Simulation summary

Compound; Case; Functional; Remark; Lasting energy change (of the relaxed slab and whatever left it, at rest, over the untouched slab and the free projectile) [eV]
adsorbate-free buckled-dimer Si(100)-p(2×2) surface; one impact of a neutral 25 eV H atom, incident along the normal, on a line that passes 1.79 Å from Si at the top and 0.84 Å from Si 1.4 Å below the top, slab at 0 K; r²SCAN+rVV10 on r²SCAN geometries; "not checked against measurements; the pseudopotentials make the closest collision's repulsion too low; a longer run might end differently; one trajectory, not a mean; too near zero to tell its sign"; 0.17